Computed values

Calculations on the elementary step NH3* + * → NH2* + H* on tetragonal MoSi2(112) with Si termination with rev-vdW-DF2 (remark: this method missed its lab check) yield an ETS − EIS, with the adsorbed reactant as initial state of 0.87 eV and an Ea,app (from the gas-phase reactant) of -0.08 eV.
Calculations on cyclo[C(CH2)CCCCHCH]* + * → cyclo[C(CH)CCCCHCH]* + H* over Ru(10-15) with RPBE//rev-vdW-DF2 yield an ETS − EIS, with the adsorbed reactant as initial state of 0.83 eV.
With RPBE//rev-vdW-DF2, we obtain for the reaction CHNH* → HCN* + H* on Al-terminated Al3Ta(110) an ETS − EIS, with the adsorbed reactant as initial state of 1.84 eV.
Calculations on the reaction Mo((CH3)3CN)2(N(CH3)2)2* → Mo((CH3)3CN)2(N(CH3)2)* + N(CH3)2* on Mo(110) precovered with 4.6 O per nm² (1.75 nm² cell) with r2SCAN+rVV10//rev-vdW-DF2 (remark: the same calculation in rev-vdW-DF2 missed its lab check on clean surfaces' barriers) yield an ETS − EIS, with the adsorbed reactant as initial state of 0.61 eV, an Ea,app (from the gas-phase reactant) of -4.11 eV and an ETS(covered) − ETS(clean), both relative to the gas phase of 0.43 eV.
With RPBE//rev-vdW-DF2, we obtain for scission of surface-bound (CH3)3CNH2 into surface-bound CH3C(CH3)CH3 and NH2 on the N/Ti termination of TiN(100) an ETS − EIS, with the adsorbed reactant as initial state of 1.69 eV and an Ea,app (from the gas-phase reactant) of 1.59 eV.
Calculations on the reaction H2* → 2 H* on Al/Ni-terminated NiAl(110) with optB88-vdW//rev-vdW-DF2 (remark: the same calculation in rev-vdW-DF2 missed its lab check; DFT didn't follow the whole path) yield an ETS − EIS, with the adsorbed reactant as initial state of 0.33 eV and an Ea,app (from the gas-phase reactant) of 0.28 eV.
With optB88-vdW//rev-vdW-DF2, we obtain for the decomposition of surface-bound CH3CHCHCH2 to surface-bound CH2CHCHCH2 and hydrogen adatom on Ir(211) (remark: the same calculation in rev-vdW-DF2 missed its lab check) an ETS − EIS, with the adsorbed reactant as initial state of 0.45 eV.
With RPBE//rev-vdW-DF2, we obtain for CH2CO(a) → CH2(a) + CO(a) on the rhodium (111) surface an ETS − EIS, with the adsorbed reactant as initial state of 0.39 eV and an Ea,app (from the gas-phase reactant) of -0.42 eV.
With r2SCAN+rVV10//rev-vdW-DF2, we obtain for the reaction Sc(MeCp)3* → Sc(cyclo[C(CH2)CHCHCHCH])(MeCp)2* + H* on Al/Sc-terminated Al3Sc(111) (remark: the same calculation in rev-vdW-DF2 missed its lab check) an ETS − EIS, with the adsorbed reactant as initial state of 1.26 eV and an Ea,app (from the gas-phase reactant) of -0.38 eV.
Calculations on H loss from adsorbed Mo(NH2)I2 to give Mo(NH)I2* and H* on β-Mo2N(001) with Mo/N termination with RPBE//rev-vdW-DF2 (remark: the program warned about an electronic state) yield an ETS − EIS, with the adsorbed reactant as initial state of 1.64 eV.
Calculations on the reaction Cu(acac)2* → Cu(CH3C(O)CHC(CH2)O)(acac)* + H* on Al-terminated θ-CuAl2(001) precovered with 5.5 C2H5 per nm² (1.83 nm² cell, acac: acetylacetonate) with r2SCAN+rVV10//rev-vdW-DF2 (remark: the same calculation in rev-vdW-DF2 missed its lab check on clean surfaces' barriers; the surface itself rearranges; it may split as it lands; the layer rearranges into a higher form than its reference, and a lower one may exist) yield an ETS − EIS, with the adsorbed reactant as initial state of 1.13 eV.
Calculations on the decomposition of surface-bound CH3N(CH2)CH2CH(CH3)O to surface-bound CH3N(CH)CH2CH(CH3)O and hydrogen adatom on Ni(111) with rev-vdW-DF2 (remark: this method missed its lab check) yield an ETS − EIS, with the adsorbed reactant as initial state of 0.62 eV.
Calculations on the reaction dmap* → CH3N(CH3)CH2C(CH3)O* + H* on Cu(111) (dmap: 1-dimethylamino-2-propoxide) with rev-vdW-DF2 (remark: this method missed its lab check) yield an ETS − EIS, with the adsorbed reactant as initial state of 1.18 eV.
Calculations on BN* → B* + N* on Al-terminated Al3Ti(110) with RPBE//rev-vdW-DF2 yield an ETS − EIS, with the adsorbed reactant as initial state of 1.33 eV.
With optB88-vdW//rev-vdW-DF2, we obtain for SiFN(CH3)2* dissociation to N(CH3)2* and SiF* on the silicon-terminated (021) surface of C49-phase TiSi2 (a < c < b setting) (remark: the same calculation in rev-vdW-DF2 missed its lab check) an ETS − EIS, with the adsorbed reactant as initial state of 0.29 eV.
With RPBE//rev-vdW-DF2, we obtain for H loss from Ta(NH2)Br3* to give Ta(NH)Br3* and H* on the N-terminated (10-11) facet of epsilon-TaN an ETS − EIS, with the adsorbed reactant as initial state of 1.08 eV.
Calculations on the reaction CH3C(C)O* → CH3CC* + O* on Al-terminated RuAl(100) with RPBE//rev-vdW-DF2 yield an ETS − EIS, with the adsorbed reactant as initial state of 1.50 eV.
Calculations on the elementary step Ir(C2H5)F5* → Ir(C2H4)F5* + H* at the Al/Ir-terminated (110) surface of IrAl with RPBE//rev-vdW-DF2 (remark: the path may rise further; only an estimate, as no saddle converged; further bonds break past the saddle) yield an ETS − EIS, with the adsorbed reactant as initial state of 0.58 eV.
With rev-vdW-DF2, we obtain for the reaction Al(CH3)Br2* → AlBr2* + CH3* on Al-terminated γ-TiAl(110) (remark: this method missed its lab check) an ETS − EIS, with the adsorbed reactant as initial state of 0.32 eV and an Ea,app (from the gas-phase reactant) of -1.48 eV.
Calculations on the decomposition of surface-bound BHCl2 to surface-bound BHCl and chlorine adatom on W(110) with rev-vdW-DF2 (remark: this method missed its lab check) yield an ETS − EIS, with the adsorbed reactant as initial state of 0.08 eV and an Ea,app (from the gas-phase reactant) of -2.39 eV.
With rev-vdW-DF2, we obtain for the reaction SiH2CH2CHCH2* → CH2CHCH2* + SiH2* on Si-terminated IrSi(011) (axes b < a < c) (remark: this method missed its lab check) an ETS − EIS, with the adsorbed reactant as initial state of 0.71 eV.